monoclinic Pt2SnSb3 (Pm, monoclinic), neutral Pt vacancy (VPt) (next to 4 Sb and 2 Sn), supercell of 24 atoms; DFT (LDA); electronic DOS in a window of about ±0.4 eV centered on the Fermi energy 0.375 states/eV per atom